Calculations on Sr2SnSb2 (Immm, No. 71) (in the unit cell of Sr2SnBi2) with r2SCAN yield a mean nearest-neighbor separation of 3.319 Å and a ⟨d⟩ from the Sb site to its 9 NNs of 3.430 Å.